Within GGA-PBE, a (1 1 1) slab of PdAl2 [#225] (film 17.2 angstroms in thickness) is found to have a surface energy of 1.1 J/m². A (0 1 0) slab of ZrPtSi [#62] (film 3.9 angstroms in thickness) was studied in SevenNet-l3i5 (machine-learned potential), where its surface energy equals 1.8 J/m². A (1 0 0) slab of HfNi2Si2 [#139] (film 7.4 angstroms in thickness) was studied in GGA-PBE, where its surface energy equals 2.4 J/m². Within MEAM (force field), a (1 0 0) slab of PtCu2 [#139] (film 6.9 angstroms in thickness) is found to have a surface energy of 1.8 J/m². Within GGA-PBEsol, a (0 1 0) slab of TiSiN2O [#9] (film 8.7 angstroms in thickness) is found to have a surface energy of 1.6 J/m². The (001) surface of ZrSi2 [Cmcm] (3.7 Å film) was studied in GGA-PBE, where its surface energy equals 1.6 J/m². A (1 0 0) slab of TaNbCTe [#44] (film 4.8 angstroms in thickness) was studied in GGA-PBE, where its surface energy equals 1.1 J/m². Within PET-MAD-S 1.6 (machine-learned potential), a (11-20) slab of TiCu [#187] (film 6.8 angstroms in thickness) is found to have a surface energy of 1.8 J/m². A (0 1 0) slab of ordered NbAs0.75P0.25 [#8] (film 6.8 angstroms in thickness) was studied in GGA-PBEsol, where its surface energy equals 2.3 J/m². The (11-20) surface of Sn3CGe2 [P3m1] (4.1 Å film) was studied in PET-OMat-S (machine-learned potential), where its surface energy equals 0.4 J/m². Within PET-OMAD-S (machine-learned potential), a (1 0 0) slab of PdAu3 [#139] (film 8.1 angstroms in thickness) is found to have a surface energy of 1.4 J/m². A (11-20) slab of Au3AgIn [#156] (film 9.2 angstroms in thickness) was studied in DFT-LDA (remark: doubtful: it includes the strain energy of another functional's geometry), where its surface energy equals 1.1 J/m².